DFT results

antipolar orthorhombic (Pbca) Hf0.5Zr0.5O2 with Ga on 3.12% of the cation sites and P on 3.12% of the cation sites, stress-free, one quasi-random Hf15Zr15GaPO64 cell by DFT-LDA (remark: not checked against measurements) -> energy above the polar orthorhombic phase (Pca2_1) 0.3 meV per formula unit
tetragonal (P42/nmc) HfO2 co-doped with 6.25 at.% Y and 3.12 at.% W (cation basis), σ = 0, single SQS configuration, Hf29Y2WO64 by HSE06 on r2SCAN+rVV10 geometries (remark: the same calculation in r2SCAN+rVV10 missed its lab check) -> energy above the polar orthorhombic phase (Pca2_1) 43.7 meV per formula unit
tetragonal (P42/nmc) HfO2 with Ba on 6.25% of the cation sites and Mo on 6.25% of the cation sites, stress-free, one quasi-random Hf28Ba2Mo2O64 cell by r²SCAN (remark: the same calculation in r2SCAN+rVV10 missed its lab check; the tetragonal cell is distorted, and is tetragonal only on average) -> energy above the polar orthorhombic phase (Pca2_1) -14.4 meV per formula unit
(Ba, Mo):HfO2, antipolar orthorhombic Pbca, Ba/(all cations) = 3.12%, Mo/(all cations) = 3.12%, σ = 0, single SQS configuration, Hf30BaMoO64 by r2SCAN+rVV10 (remark: not checked against measurements) -> energy above the polar orthorhombic phase (Pca2_1) -23.1 meV per formula unit